## hexagonal Hf2ZnC (P63/mmc, #194), substitutional B on the C site, 1 in 8
optPBE-vdW results
remark: doubtful: it includes the strain energy of another functional's geometry
substitution energy: 1.33 eV